- LaLuO3 (R-3): DFT (r2SCAN) nearest neighbours (Lu–O) 2.21 Å, nearest neighbours (La–O) 2.36 Å
- Zr₃SnB (Cmcm): DFT (r2SCAN) mean interband ε2 from 800 to 2500 nm 18